Simulation summary

| crystal | case | method | remark | reactive adsorption energy from the gas (negative if exothermic) [eV] |
|---|---|---|---|---|
| ZrCl₄ on an unpassivated Si(100) wafer surface, p(2×2) with buckled dimers | coverage 0.85 per nm², reacted: split into ZrCl2 (on Si) and 2 × Cl (on Si), 2 Zr-Cl bonds opened | r²SCAN+rVV10 | this method missed its lab check; other products may be lower | -2.55 |
| SiCl2 adsorbed on α-cristobalite SiO2(101) with 4.9 single silanols per nm² | coverage 0.61 per nm², reacted: SiOHCl2 (with OH from the surface, on Si) | HSE06-D3//r²SCAN+rVV10 | the same calculation in r2SCAN+rVV10 missed its lab check; other products may be lower | -1.96 |
| acetic acid adsorbed on hydroxylated monoclinic HfO2(001), with 7.6 bridging OH per nm² | coverage 0.95 per nm², reacted: split into C2H3O2 (on Hf) and H (on O), 1 O-H bond opened | r²SCAN+rVV10 | not checked against measurements; other products may be lower | -1.72 |
| atomic O adsorbed on GaN(0001), with H on three in four of the top Ga atoms | coverage 0.95 per nm², reacted: OH (with H from the surface, on Ga) | HSE06-D3//r²SCAN+rVV10 | not checked against measurements; the slab has an unscreened polarization field; other products may be lower | -5.66 |
| HF on amorphous Al₂O₃ (7.2 F per nm²) | coverage 0.90 per nm², reacted: split into F (on Al) and H (on O), 1 F-H bond opened | HSE06-D3//r²SCAN+rVV10 | not checked against measurements; one small patch, and a learned potential made the glass; the surface is metastable, as it has a lower form; other products may be lower | -1.74 |
| SiMe3Cl adsorbed on Ru(0001), with a quarter layer of O in hcp hollows (2×2) | coverage 0.99 per nm², reacted: split into SiC3H9 (on O) and Cl (on Ru), 1 Si-Cl bond opened | r²SCAN+rVV10 | not checked against measurements; other products may be lower | -2.12 |
| adsorbed CF₃ on the Si₀.₅Ge₀.₅(100)-2×1 surface with singly H-terminated dimers (one H per dimer atom) | coverage 0.82 per nm², reacted: CHF3 (with H from the surface, unbound) | RPBE-D3//r²SCAN+rVV10 | not checked against measurements; one random arrangement of the alloy; other products may be lower | -1.70 |
| MoO₂Cl₂ on hydroxylated wz-ZnO(10-10) (3.0 terminal OH, 3.0 bridging OH, 3.0 H₂O per nm²) | coverage 0.75 per nm², reacted: split into MoO3HCl (with OH from the surface, unbound) and Cl (on Zn), 1 Mo-Cl bond opened | rev-vdW-DF2//r²SCAN+rVV10 | not checked against measurements; other products may be lower | -1.31 |
| GaEt3 adsorbed on bare Ge(100), with buckled dimers (p(2×2)) | coverage 0.78 per nm², reacted: split into GaC4H10 (on Ge) and C2H5 (on Ge), 1 Ga-C bond opened | r²SCAN+rVV10 | this method missed its lab check; other products may be lower | -2.49 |
| SiH3(NMe2) on the adsorbate-free Ir(111) surface | coverage 0.98 per nm², reacted: split into SiC2H6N (on Ir) and 3 × H (on Ir), 3 Si-H bonds opened | vdW-DF2 | the same calculation in r2SCAN+rVV10 missed its lab check | -2.21 |
| SiF₂ on β-Si₃N₄(0001) with surface coverages of 6.0 NH₂/nm² and 6.0 NH/nm² | coverage 0.67 per nm², reacted: SiNH2F2 (with NH2 from the surface, on Si) | RPBE-D3//r²SCAN+rVV10 | not checked against measurements; other products may be lower | -1.64 |
| acetic acid adsorbed on hydroxylated bixbyite In2O3(111), with 3.4 bridging OH per nm² | coverage 0.56 per nm², reacted: split into C2H3O2 (on In) and H (on O), 1 O-H bond opened | ωB97M-V//r²SCAN+rVV10 | not checked against measurements; other products may be lower | -1.97 |
| ZnEt2 adsorbed on chlorinated rutile TiO2(110), with 2.6 terminal Cl and 2.6 bridging Cl per nm² | coverage 0.87 per nm², reacted: split into Zn (on Cl and O) and C4H10 (unbound), 2 Zn-C bonds opened and 1 C-C bond formed | RPBE-D3//r²SCAN+rVV10 | not checked against measurements; electrons probably enter the slab's conduction band, so it's sensitive to the cell and method; depends on the slab's thickness; other products may be lower | -2.36 |
| MeSH adsorbed on bare W(110) | coverage 0.88 per nm², reacted: split into CH3S (on W) and H (on W), 1 S-H bond opened | RPBE | the same calculation in r2SCAN+rVV10 missed its lab check; other products may be lower | -2.50 |
| AlMe2Cl adsorbed on bare WC(0001), ending in W | coverage 1.14 per nm², reacted: split into AlC2H6 (on W) and Cl (on W), 1 Al-Cl bond opened | rev-vdW-DF2 | the same calculation in r2SCAN+rVV10 missed its lab check; counts from the monomer, though the vapour can be largely dimers; other products may be lower | -2.65 |